Simulation summary

| Crystal | Case | Method | Remark | Energy of adsorption of the unreacted species (exothermic taken as negative) [eV] | Energy of reaction ΔEr (reactants and products both separated) [eV] | ΔE_rxn from separated reactants to products still adsorbed on the surface [eV] | Energy cost of releasing the product molecule from the surface into the gas phase [eV] |
|---|---|---|---|---|---|---|---|
| SiO₂(101) (α-cristobalite, 4.9 single silanols/nm²) | reaction La-O-H* + SiCl4 → La-O-SiCl3* + HCl (next cycle's ligand exchange; following O-H* + LaCp3 → O-La(C5H5)2* + CpH and then O-La(C5H5)2* + H2O → O-La(C5H5)(OH)* + CpH and then O-La(C5H5)(OH)* + H2O → O-La(OH)2* + CpH; the grafted La is bonded to two O and two OH of the surface), 1.63 nm² cell | r²SCAN+rVV10 | not checked against measurements; the starting surface has a lower form | -1.34 | -1.00 | -1.36 | 0.36 |